DFT results

## Sb$_{4}$O$_{5}$F$_{2}$ (P2$_{1}$/c, No. 14)
HSE results
calculated E$_{g}$: 3.86 eV

## Hf$_{4}$Ir$_{7}$Ge$_{6}$ (hafnium iridium germanide) (Im-3m, No. 229)
r²SCAN results
Ge 4p electron count per atom (filled states): 2.9
normalized first moment of the occupied Ge 4p projected density of states about E$_{F}$: -5.02 eV

## TiW(PO4)3 (R3c)
r2SCAN+U results
m$_{e}$* (DOS): 12 m_0
N$_{c}$ at 300 K: 1.1e+21 cm^-3
energy difference from the first conduction band to the next with the same spin: 0.00 eV
density of states effective mass of holes: 16 m_0
valence band effective density of states N$_{v}$ at 300 K: 1.6e+21 cm^-3
separation of the two highest valence bands in the VBM spin channel: 1.53 eV

## Co5RhSe12 (C2/m)
r2SCAN+rVV10 results
minimum Co–Se interatomic distance: 2.35 Å
minimum Rh–Se interatomic distance: 2.46 Å